DFT-PBEsol predicts that Fr4HfTe4 [I-42m] has a calculated smallest direct gap of 2.214 eV. DFT-r2SCAN predicts that ScAuSnS2Se [Cmcm] has a calculated smallest direct gap of 1.295 eV.